Simulation summary

TiMo (Cmme) by DFT (LDA) → formation energy per atom -0.04 eV per atom
monoclinic CdHg$_{2}$Te$_{3}$ (C2) by DFT-PBEsol → directionally averaged hole effective mass (harmonic mean) 0.524 mₑ
orthorhombic tantalum hemicarbide (Pbcn), using the Mo$_{2}$C cell parameters by DFT-PBEsol → calculated band gap E$_{g}$ 0.00 eV [expt.: unstrained Ta2C (hexagonal): band gap = 0 eV (metallic, no gap)]
monoclinic RuCo$_{2}$NiSi$_{8}$ (P2/m) by DFT-PBE → shortest bond length from Co to its first coordination sphere 2.287 Å, longest Co–neighbour distance in the first coordination sphere 2.353 Å